DFT results

wurtzite AlN (P63mc), Ir on Al's site, charge -2, spin 1, about C3v symmetry, nucleus: N with 4 Al at 1.87 to 1.92 Å, 3.44 Å from the atom with the most spin, mean of 6 alike by HSE06 hybrid DFT → a$_{iso}$(¹⁴N) 0.82 MHz, ¹⁴N anisotropic hyperfine constant b (A∥ = a + 2b) 0.28 MHz, ¹⁴N nuclear quadrupole coupling constant -0.15 MHz, EFG asymmetry parameter η 0.23, spin density integrated over the atom's Voronoi cell 0.010 electrons, s-orbital spin population in the atom's PAW sphere 0.001 electrons